Computed values

[r²SCAN] CuV5B6 (Amm2): formation energy = -0.73 eV per atom
[r2SCAN+rVV10] P3121 BeF2(10-10) on R-3c Ga2O3(10-11): work per unit area to separate the interface into two free surfaces = 1.35 J/m2, closest atomic contact across the interface = 1.58 Å, interface dipole Δ = 0.442 eV
[r2SCAN+rVV10 with HSE06 band edges] Rb2O (111)/BaSiF6 (11-20) junction: VBM of Rb2O relative to BaSiF6 = 5.63 eV, CBM of Rb2O relative to BaSiF6 = -1.94 eV
[r2SCAN+rVV10 with HSE06 band edges] ScTaO4 (010)/Ge2As2Te5 (0001) junction: VBM of ScTaO4 relative to Ge2As2Te5 = -3.41 eV, CBM of ScTaO4 relative to Ge2As2Te5 = 1.93 eV